First-principles data

1. (11-20) rhombohedral GeTe surface, 8.3 Å thin film: PBEsol ionization energy 4.63 eV